DFT results

Ca2TiO4 [Pnma] / r2SCAN meta-GGA / elastic stiffness C44: 46.1 GPa / elastic stiffness C55: 51.3 GPa / elastic stiffness C66: 42.3 GPa